Calculated properties

Crystal; Space group; System; Method; Result
Al4GaN5; I4/m; at 4 gigapascals; DFT-LDA; calculated minimum direct energy gap 3.784 eV
CsCl2; I4/mmm; under uniaxial strain of -1.5% in the [100] direction, other dimensions fixed; MACE-MPA-0 (machine-learned potential); "strain energy 0.493 meV atom⁻¹; uniaxial stress (tension positive) -0.239 GPa"
CsCl-type AlRh; -; [110] axis strained uniaxially by +1%; PET-OMat-S (machine-learned potential); lowest ω_opt(Γ) (< 0 if imaginary) 260.9 cm^-1
BaSrNH; R3m; -; DSH; calculated energy band gap 3.13 eV